[PBEsol on rescaled r²SCAN geometries] TiAl [P4/mmm], Cl migration by the interstitial mechanism (remark: not checked against measurements; run without spin, though r2SCAN would give the crystal moments): 3D migration energy barrier Em without zero-point correction = 1.72 eV, 3D diffusion barrier with r2SCAN zero-point correction = 1.69 eV
[r²SCAN] β-Ga2O3:Y (C2/m) with [Y] = 3.2×10²¹ cm⁻³ (8.33% of the Ga sites), periodic neutral impurity centers, 6 O in the first coordination shell, pristine r2SCAN lattice vectors, non-SOC calculation (remark: not checked against measurements): impurity potential seen by electrons 1.74 eV from EC at a crystal momentum transfer of 0.87 Å⁻¹ (rms matrix element × V_cell) = 26 eV Å³
[DD-r²SCAN] monoclinic HfO2 [P21/c], interstitial Ni, net spin 1 μB at charge -1 and 0 μB at charge -2 (remark: one charge is never the lowest (negative U); a lower electronic state was found; one vibration describes it poorly; the carrier changes its orbital on the way; the host also self-traps holes; such barriers missed their lab check, and real ones can be far lower): ΔEb for h⁺ capture (Marcus), initial charge state -2 = 2.42 eV
[r²SCAN+rVV10//rev-vdW-DF2] CH3O adsorbed on Ru(10-15) precovered with 2.2 tmm per nm², 1.35 nm² cell, tmm: trimethylenemethane (remark: the same calculation in rev-vdW-DF2 missed its lab check on clean surfaces; the layer rearranges into a lower form than its reference; the search may have missed a lower arrangement of the layer): formation energy relative to CH4(g), H2O(g) and H2(g) = 0.15 eV, ΔE_ads relative to the clean surface (positive = weaker adsorption) = 0.20 eV
[HSE] interstitial O near the interface of HfO2/SiO2 on Si(110), 0.7 Å into the amorphous SiO2 from interface 1, the upper (110) face of Si against SiO2, bonded to 2 Si at charge 0, bonded to 2 Si at charge -2 (remark: one site in one model; a metastable level; its rebonding leaves an atom further out short of a bond; its depth differs with its charge; this method missed its lab check): trap energy ET − EV for the -1/-2 transition, referenced to the Si valence band = 1.09 eV, EC − Et (-1/-2, Si) = 0.04 eV, (-1/-2) charge transition level above the VBM of amorphous SiO2 = 4.65 eV, trap level (-1/-2) below EC of a-SiO2 = 2.82 eV, (-1/-2) charge transition level above the VBM of amorphous HfO2 = 3.94 eV, trap level (-1/-2) below EC of a-HfO2 = 1.61 eV
[r²SCAN with HSE06 band edges] ordered Ga0.875Al0.125As [F-43m], Pd_Al defect, atomically ordered alloy, each species in equilibrium with its pure elemental phase (remark: not checked against measurements): E_form (EF at midgap) = 2.37 eV, lowest-formation-energy charge state at midgap = -1 e
[harmonic transition-state theory on RPBE//rev-vdW-DF2] the reaction CH2CH(CH2)O* → CH2CHCH2* + O* on Rh(100): lg(k_fwd/s⁻¹) at 200 °C = 7.6, lg(k_fwd/s⁻¹) at 300 °C = 8.7, lg(k_fwd/s⁻¹) at 400 °C = 9.4, log₁₀(k_−1/s⁻¹), reverse step, per site with θ = 1 for each reacting adsorbate, T = 300 °C = 1.4
[rev-vdW-DF2] WO2Cl2 on Si-terminated tetragonal WSi2(112) with 4.8 CH3 nm⁻² preadsorbed, in-plane cell area 1.24 nm² (remark: this method missed its lab check on clean surfaces; the surface itself rearranges; the layer rearranges into a higher form than its reference, and a lower one may exist): ΔE_ads (negative for stable adsorption) = -1.14 eV
[ωB97M-V/SMD//B3LYP-D4] H2SO4-assisted hydrolysis of the Si–N bond in the silicon nitride cluster model Si(NH2)2(OH)-NHSiH3 in aqueous solution, 3 extra explicit H2O, [preassociated etchant] = 1 M, associative mechanism (remark: this method missed its lab check): ΔG‡ of TS4 (H transfer) measured from the separated reactants at 25 °C = -54.1 kJ mol⁻¹, free energy ΔG of the fourth reaction intermediate referenced to infinitely separated reactants (adduct, 25 °C) = -57.5 kJ mol⁻¹
[RPBE on rescaled r²SCAN geometries] Ta5N6 [P63/mcm], interstitial C, most stable site, C takes a site of N and pushes that atom out, C next to 1 N, host N displaced off the lattice sites, C taken from CH4 with release of H2 (remark: not checked against measurements; the real crystal is probably full of vacancies, unlike this ideal one): solution energy without ZPE correction = 5.09 eV, energy of dissolution (r2SCAN ZPVE included) = 4.58 eV
[r²SCAN with a full core hole] amorphous indium zinc oxide with an atomic In:Zn ratio of 1:1, O atom (neighbours In at 2.08 Å (which has 6 O), In at 2.15 Å (6 O), In at 2.17 Å (6 O), In at 2.59 Å (6 O)), undefected host, quenched structure no. 5, broadening width 1 eV, energies corrected to reproduce the experimental peak in ZnO (remark: such values missed their lab check; a learned potential made the glass): oxygen K-edge XAS onset (0.25 Mb cross-section threshold) = 531.22 eV, center of mass of the O K-edge XAS spectrum between 528 and 548 eV = 538.22 eV, 1st peak energy in O K-XANES (of 4 peaks) = 532.7 eV, O K-edge NEXAFS peak energy (2nd peak out of 4) = 537.8 eV, E_peak (O K-edge absorption, peak 3 of 4) = 544.1 eV, O K-edge XANES peak energy (peak 4 of 4) = 546.7 eV
[r²SCAN+rVV10] (101) surface of α-cristobalite SiO2 with 4.9 Q³ silanols/nm², band of the symmetric W-F stretch of F bonded to W (one mode per cell) at the reacting site after the step O-SiMe3* + WF6 → O-WF5* + SiMe3F (earlier: SiMe3(NMe2) binds at O-H and loses NMe2 as HNMe2), in-plane cell area of 1.6 nm² (remark: not checked against measurements; the product may have lower forms; less sure, as it couples to atoms that were held): out-of-plane IR intensity per cell = 70 km/mol